First-principles data

Task: estimate the a search for surface states (r²SCAN) result for monoclinic Ga2Si2O7 (P21/c).
Answer: semilocal-DFT surface bandgap 3.88 eV

Task: estimate the r²SCAN result for hexagonal OsAl2 (P6422) (non-spin-polarized).
Answer: modulus of rigidity 127 GPa and modulus of elasticity 316 GPa